First-principles data

crystal & symmetry & system & theory & remark & highest zone-center phonon [cm-1] \\
\hline
Cd2HgS2Te & I-4m2 & - & Stillinger-Weber (force field) & without LO-TO splitting & 354 \\
tetragonal NiCoZrSi$_{2}$ & I-4m2, no. 119 & uniaxial [001] strain of +2%, laterally clamped & HSE06 & without LO-TO splitting & 462 \\